Computed values

## NbAsSeS (space group R-3m)
r²SCAN results
remark: the magnetic order is undecided
magnetic moment: 0.20 μB per atom

## orthorhombic Li5 Pt2 (space group #65)
GGA-PBE results
magnetic moment: 0.00 μB per atom

## tetragonal Ga2 P1 Sb1 (space group #122), gap: HSE06, wavelength: 589, thickness: 500
r2SCAN+rVV10 results
computed Kane energy of the transition across the least direct gap: 5.63 eV

## glaserite-type K₃YV₂O₈
r²SCAN results
computed band gap: 3.80 eV

## orthorhombic Cs2 O2 Zn1 (space group #72)
GGA-PBEsol results
volume: 21.9 Å³ per atom

## BaCaYAlPo5 (space group Cmc21)
r²SCAN results
density: 6.77 g/cm³
energy above competing phases: 37 meV/atom
cohesive energy: 3.77 eV/atom

## orthorhombic Cs1 Cu5 Se3 (space group #51)
r²SCAN results
magnetic moment: 0.00 μB per atom

## Si: silicon with 1 Ge and 1 Sb added, and 3 Si removed, in charge state −1, structure 55f95a
Our DFT code (PBEsol) results
energy from the start: -1.11 eV

## tetragonal In1 O8 P2 Tb1 (space group #119)
r²SCAN results
strongest Raman line above 50 cm⁻¹: 1010 cm⁻¹
scattering efficiency of the strongest Raman line above 50 cm⁻¹: 42.7 10⁻⁹ per cm and steradian
scattering efficiency of all the Raman lines above 50 cm⁻¹, longitudinal ones aside: 149.5 10⁻⁹ per cm and steradian
share of the strongest Raman line in the spectrum's area: 29 %
highest vibration at Γ, without the longitudinal shift: 1077 cm⁻¹

## orthorhombic potassium pentafluorotellurate (KTeF₅) (space group #57)
r²SCAN results
density: 3.58 g/cm³
energy above competing phases: -42 meV/atom
cohesive energy: 3.65 eV/atom
measured: density 3.54 g/cm³ (single crystal, X-ray density, single-crystal X-ray diffraction)

## GaAs (dopant: Be, doping density: 10^19/cm³, growth: 875 °C at anion share 0.6)
VASP (PBEsol with hybrid band edges) results
log10 of the holes per cm³: 19.00
log10 of the compensating charge per cm³: 16.08
supersaturation: -0.584 eV

## BaPtGa (space group P213)
GGA-PBEsol results
volume: 26.3 Å³ per atom

## CH3|Ge2|H at +1.5% strain with 8×10¹² holes per cm²
Our DFT code (LDA, rigid bands) results
Stark shift of the gap: 4 meV
gate voltage: -0.130 V
capacitance-equivalent thickness: 1.70 nm

## Mg in GaN
VASP (PBE) results
level above the valence edge: 0.1372 eV
log10 of the hole capture coefficient: -5.72 cm³/s
DLTS peak temperature: 64.3 K
radiative electron capture coefficient: 3.72 10⁻¹³ cm³/s

## LuOAt (space group P4/nmm)
a fit to the RPA's screening (on r2SCAN's bands) results
inverse range of the screening: 1.31 Å⁻¹

## Hf(HPO3)2 (space group P-3m1)
r2SCAN+rVV10 results
computed least direct gap: 5.47 eV

## trigonal Hf3 In1 S6 (space group #162)
r²SCAN results
volume: 26.6 Å³ per atom

## hexagonal Al1 Ca1 Si1 (space group #194)
r²SCAN results
density: 2.35 g/cm³
energy above competing phases: 18 meV/atom
cohesive energy: 3.87 eV/atom
states at Fermi level: 0.34 per eV per atom

## hexagonal B2 La1 (space group #191)
GGA-PBE results
density: 6.47 g/cm³
energy above competing phases: 256 meV/atom
cohesive energy: 5.79 eV/atom
states at Fermi level: 0.64 per eV per atom

## Ba2Ir3PtSn4 (space group P4/nmm), no spin
GGA-PBE results
formation energy: -0.51 eV per atom

## Ba–S in Al6Ga30N36
HSE06 momentum matrix elements and transition energies results
radiative electron capture coefficient: 0.759 10⁻¹³ cm³/s

## rhombohedral Ni3 Sb2 Se2 (space group #166), (0001) face, no spin
r²SCAN results
surface energy: 0.07 J/m²

## Mg4Cu3Sb4 (space group P-43m)
r²SCAN results
magnetic moment: 0.00 μB per atom

## triclinic Ca2 Cl1 F13 P2 (space group #2)
r²SCAN results
formation energy: -3.17 eV per atom

## tetragonal dimolybdenum nitride (Mo₂N) (space group #141)
r2SCAN+rVV10 results
magnetic moment: 0.00 μB per atom

## triclinic Cr2 O9 U1 (space group #2)
r2SCAN+rVV10 results
density: 4.40 g/cm³
energy above competing phases: 0 meV/atom
cohesive energy: 5.48 eV/atom

## half-Heusler yttrium palladium bismuthide (space group #216)
r²SCAN results
volume: 24.9 Å³ per atom

## Ga-doped Si (10^20.4 cm⁻³) grown at 1200 °C
Our DFT code (r2SCAN) results
log10 of the holes per cm³: 20.40
log10 of the solubility per cm³: 20.51
supersaturation: -0.0676 eV

## orthorhombic F3 I1 Th1 (space group #62)
HSE results
computed band gap: 3.92 eV

## orthorhombic Cd3 Ge1 Se5 (space group #20)
r2SCAN+rVV10 results
density: 5.33 g/cm³
energy above competing phases: 14 meV/atom
cohesive energy: 2.97 eV/atom

## SiC: 4H-SiC with 3 Cl and 1 Si added, in charge state +2, structure 3f28f6
Our DFT code (PBEsol) results
energy from the start: -2.39 eV

## Zr12P13Se11 (space group Pmm2), no spin
r2SCAN+rVV10 results
formation energy: -1.30 eV per atom